Simulation summary

r2SCAN predicts that a (111)-oriented surface of pyrochlore calcium pyroniobate has a surface energy of 1.4 J/m2.